Simulation summary

[r2SCAN meta-GGA] Sc3RhIn2GaGe2 [Amm2]: 450 nm reflectance = 52 %, 550 nm reflectance = 49 %, 633 nm reflectance = 48 %, 650 nm reflectance = 49 %
[r2SCAN meta-GGA] Sc3Ir4Al [Pmmm]: 450 nm reflectance = 40 %, 550 nm reflectance = 49 %, 633 nm reflectance = 54 %, 650 nm reflectance = 55 %
[r2SCAN meta-GGA] BiPtTeO₆ [#163]: 450 nm reflectance = 26 %, 550 nm reflectance = 22 %, 633 nm reflectance = 15 %, 650 nm reflectance = 14 %
[r2SCAN meta-GGA] Sc2PS [R-3m]: 450 nm reflectance = 31 %, 550 nm reflectance = 25 %, 633 nm reflectance = 20 %, 650 nm reflectance = 19 %